{"formula": "α-cristobalite SiO2(101) with 4.9 single silanols per nm²", "case": "C atom (in C12H31AlN3; bonded to 2 H, N and C; C-N 1.45 Å, C-C 1.53 Å; one of 4 alike) of reacted Al(NEt2)3 (turned into C12H31AlN3 (with H from the slab, on O)), coverage 0.61 per nm²", "xc": "r²SCAN ΔSCF on r²SCAN+rVV10 geometries", "remark": "its lab check passed, but had no case like this; other products may be lower", "C 1s core-electron binding energy (CEBE) from the adsorbate-free substrate's vacuum level on a scale anchored to one measured line [eV]": 290.90}
{"formula": "bare Ru(0001)", "case": "C atom (bonded to H, 2 C and Ru, and to Ru of the surface; one of 2 alike) of intact adsorbed (benzene)(1,3-cyclohexadiene)ruthenium, coverage 0.99 per nm²", "xc": "PBEsol ΔSCF on r²SCAN+rVV10 geometries", "remark": "its lab check passed, but had no case like this; partly dissociated, with a bond stretched by over 18%; at best metastable, as a reacted form is lower", "C 1s core-electron binding energy (CEBE) from E_F on a scale anchored to one measured line [eV]": 284.42}
{"formula": "pristine (-111) facet of m-HfO2", "case": "C atom (bonded to H, 2 C and Hf; one of 5 alike) of intact adsorbed HfCp(NMe2)3, at a coverage of 0.76/nm²", "xc": "HSE06 ΔSCF on r²SCAN+rVV10 geometries", "remark": "its lab check passed, but had no case like this", "C 1s core-electron binding energy (CEBE) from the adsorbate-free substrate's vacuum level on a scale anchored to one measured line [eV]": 289.83}
{"formula": "uncovered (110) face of molybdenum", "case": "C atom (in C2H5Zn; bonded to 3 H and C) of the adsorbed product of the step ZnEt2 → ZnEt* + Et*, at a coverage of 0.89/nm²", "xc": "PBEsol ΔSCF on r²SCAN+rVV10 geometries", "remark": "its lab check passed, but had no case like this; the product may have lower forms; a charge-transfer final state, so the main line may lie higher", "C 1s core-electron binding energy (CEBE) from E_F on a scale anchored to one measured line [eV]": 284.32}